Computed values

Calculations on PtB2 (platinum diboride) in #59 with DFT-PBEsol yield a volume per atom of 10 Å3/atom.

Calculations on K2Li2TiS4 in #1 with DFT-PBEsol yield a volume per atom of 23 Å3/atom.

With DFT-r2SCAN, we obtain for MgPtPdGe in #216 a volume per atom of 15 Å3/atom.

Calculations on Ca2Ag2AlGa5 in #38 with DFT-r2SCAN yield a volume per atom of 20 Å3/atom.